Computed values

At the PET-OMat-S (machine-learned potential) level, a two-dimensional structure of BiSBr (+1.5% equibiaxial in-plane strain) shows an energy difference ΔE with respect to the unstrained lattice of 3.001 meV atom⁻¹ and a mean normal membrane stress (tension positive) of 0.817 N/m. According to DFT-PBEsol, Ca2WTeO8 (I-4) (-2% biaxial strain in the (100) plane) has an energy difference ΔE with respect to the unstrained lattice of 2.528 meV atom⁻¹ and a half-trace of the in-plane stress tensor (compression negative) of -1.044 GPa. At the MACE-MPA-0+D3(BJ) (machine-learned potential) level, W3MoS8 (Imm2) (+2% uniaxial strain along [100]) shows an energy difference ΔE with respect to the unstrained lattice of 5.455 meV atom⁻¹ and a uniaxial stress (+ tensile, − compressive) of 4.756 GPa. At the EAM (force field) level, Co2NiAg (#156) (uniaxial strain ∥ [0001]: -0.5%) shows an energy difference ΔE with respect to the unstrained lattice of 0.178 meV atom⁻¹ and a uniaxial stress (+ tensile, − compressive) of -0.904 GPa. At the PET-MAD-S 1.6 (machine-learned potential) level, Ga5InN6 (#156) (under biaxial strain of +0.5% in the (0001) plane) shows an energy difference ΔE with respect to the unstrained lattice of 0.740 meV atom⁻¹ and a half-trace of the in-plane stress tensor (compression negative) of 1.920 GPa. At the SevenNet-l3i5 (machine-learned potential) level, FeTaS4 (#65) (under biaxial strain of +0.5% in the (001) plane) shows an energy difference ΔE with respect to the unstrained lattice of 0.399 meV atom⁻¹ and a half-trace of the in-plane stress tensor (compression negative) of 0.732 GPa. At the DFT-PBE level, GeSi2N4 (#160) (uniaxial strain ∥ [1-100]: -1.2%) shows an energy difference ΔE with respect to the unstrained lattice of 2.318 meV atom⁻¹ and a uniaxial stress (+ tensile, − compressive) of -6.328 GPa. According to PET-MAD-S 1.6 (machine-learned potential), tetragonal WSi2 (#139) (under biaxial strain of -1.2% in the (001) plane) has an energy difference ΔE with respect to the unstrained lattice of 5.848 meV atom⁻¹ and a half-trace of the in-plane stress tensor (compression negative) of -6.068 GPa. According to PET-MAD-S 1.6 (machine-learned potential), B2 NiAl (#221) (under biaxial strain of -1.6% in the (110) plane) has an energy difference ΔE with respect to the unstrained lattice of 6.453 meV atom⁻¹ and a half-trace of the in-plane stress tensor (compression negative) of -5.691 GPa. At the PET-OMat-S (machine-learned potential) level, PtPdNi2Si4 (#6) (under biaxial strain of -3.6% in the (010) plane) shows an energy difference ΔE with respect to the unstrained lattice of 17.59 meV atom⁻¹ and a half-trace of the in-plane stress tensor (compression negative) of -5.829 GPa. According to SevenNet-l3i5+D3(BJ) (machine-learned potential), W3MoS4Se4 (Cm) (+0.8% biaxial strain in the (100) plane) has an energy difference ΔE with respect to the unstrained lattice of 1.614 meV atom⁻¹ and a half-trace of the in-plane stress tensor (compression negative) of 1.738 GPa. According to PET-OMat-S (machine-learned potential), ScRh6C2S2 (#6) ((100) biaxial strain, ε_∥ = +3%, ε_⊥ = 0) has an energy difference ΔE with respect to the unstrained lattice of 17.80 meV atom⁻¹ and a half-trace of the in-plane stress tensor (compression negative) of 6.359 GPa. At the DFT-PBEsol level, Ba2TiSnO6 (P4/mmm) (-0.8% biaxial strain in the (100) plane) shows an energy difference ΔE with respect to the unstrained lattice of 1.982 meV atom⁻¹ and a half-trace of the in-plane stress tensor (compression negative) of -2.753 GPa. At the PET-OMat-S (machine-learned potential) level, TiVO4 (#65) (under biaxial strain of -1.2% in the (100) plane) shows an energy difference ΔE with respect to the unstrained lattice of 5.261 meV atom⁻¹ and a half-trace of the in-plane stress tensor (compression negative) of -6.886 GPa. At the SevenNet-0 (machine-learned potential) level, Pd6GeSi2 (P-62m) (+1.5% uniaxial strain along [11-20], other dimensions held) shows an energy difference ΔE with respect to the unstrained lattice of 1.909 meV atom⁻¹ and a uniaxial stress (+ tensile, − compressive) of 2.659 GPa. According to PET-OMAD-S (machine-learned potential), ZrN (#194) (under biaxial strain of -1.5% in the (0001) plane) has an energy difference ΔE with respect to the unstrained lattice of 8.474 meV atom⁻¹ and a half-trace of the in-plane stress tensor (compression negative) of -7.909 GPa.